Relaxed structures from a DFT study of a free-standing (100) film of 6 cation layers cut from cubic (fluorite, Fm-3m) CeO2; with 1 × (3 O replaced by 2 N) on each face per 29 Å² cell

They can include metastable forms, forms that only their symmetry keeps from distorting, and reference structures, such as a clean host or a free molecule. Many lattices were held, and may come from another functional. Learned potentials proposed many of the starting structures, and made any amorphous part.

A film (12 Ce, 4 N and 18 O atoms), relaxed in r2SCAN+rVV10:
34
Lattice="5.4268 0 0 0 5.4268 0 0 0 29.9" pbc="T T F"
O 1.354 4.088 7.017
Ce 2.562 2.841 8.332
Ce 0.14 5.331 8.332
N 1.35 1.374 9.357
O 4.064 1.372 9.367
O 4.065 4.086 9.375
N 1.351 4.087 9.65
Ce 2.708 0.045 10.889
Ce 5.421 2.7 10.889
O 1.352 1.372 12.217
O 4.065 1.372 12.206
O 4.065 4.086 12.194
O 1.351 4.085 12.32
Ce 5.426 0.003 13.594
Ce 2.704 2.741 13.594
O 4.065 1.372 14.911
O 4.065 4.086 14.944
O 1.352 1.372 14.955
O 1.352 4.086 14.989
Ce 2.713 0.028 16.306
Ce 5.418 2.717 16.306
O 4.065 1.373 17.581
O 1.352 1.373 17.705
O 1.352 4.086 17.695
O 4.066 4.086 17.682
Ce 2.708 2.759 19.011
Ce 5.422 5.415 19.011
N 4.065 1.374 20.25
O 1.352 1.373 20.524
O 1.352 4.087 20.535
N 4.065 4.088 20.541
Ce 2.855 0.129 21.567
Ce 5.277 2.619 21.567
O 4.07 1.371 22.883

A film (12 Ce, 4 N and 18 O atoms), relaxed in r2SCAN+rVV10:
34
Lattice="5.4268 0 0 0 5.4268 0 0 0 29.8" pbc="T T F"
O 1.351 1.355 6.983
Ce 0.099 0.104 8.27
Ce 2.6 2.606 8.27
N 4.064 1.356 9.293
N 1.35 4.068 9.299
O 4.063 4.069 9.33
O 1.35 1.355 9.608
Ce 5.39 2.742 10.816
Ce 2.738 5.396 10.816
O 4.065 1.356 12.127
O 1.351 4.07 12.139
O 1.351 1.356 12.238
O 4.065 4.069 12.161
Ce 0.006 0.009 13.525
Ce 2.697 2.704 13.525
O 4.066 1.357 14.835
O 1.352 1.357 14.928
O 1.352 4.07 14.872
O 4.066 4.07 14.893
Ce 2.716 0.008 16.239
Ce 5.415 2.705 16.239
O 4.066 1.357 17.508
O 1.352 4.071 17.606
O 4.066 4.07 17.624
O 1.352 1.357 17.656
Ce 2.707 2.742 18.945
Ce 5.424 5.399 18.945
N 4.066 1.357 20.182
O 1.352 1.357 20.467
O 1.352 4.07 20.455
N 4.066 4.071 20.479
Ce 2.855 0.112 21.502
Ce 5.275 2.603 21.502
O 4.063 1.359 22.817
